crystal; system; method; remark; result
one C atom on free-standing monolayer h-BN with a divacancy; where it lands; r²SCAN+rVV10; -; calculated gap between the filled and empty levels at Γ (in a periodic sheet of 70 atoms) 2.45 eV
one additional Cu atom in a low-density amorphous SiO2 network; charge +1, mean over cells; DD-PBE0 on r²SCAN geometries; "not checked against measurements; the glass is a bond-switching model"; barrier to migrate 10 Å from its lowest site 0.78 eV